First-principles data

crystal	case	functional	remark	log10(net TOF / s⁻¹) at 150 °C, without competing reactions	log10(net TOF / s⁻¹) at 250 °C, without competing reactions	log10(net TOF / s⁻¹) at 350 °C, without competing reactions
clean (100) surface of TiN	reaction [C5H7O2]* + MoCp2H2 → H* + [C5H7O2]MoH(C5H5)2* (MoCp2H2 = bis(cyclopentadienyl)dihydridomolybdenum) at a full inhibitor layer of acetylacetone (enol) (bound by Hacac → C5H7O2* + ½ H2; 3.4 per nm²), less one molecule per cell,, cell footprint 1.78 nm², gas pressure set to 10 Pa	transition-state theory on rev-vdW-DF2//r²SCAN+rVV10	not checked against measurements; a spectator ligand has slipped on or left its metal; from a constrained structure, not a true saddle; the constraint may raise the top; the product can fall back, so it assumes a further step that takes 1 s; with estimated vibrations	-44.8	-38.9	-34.9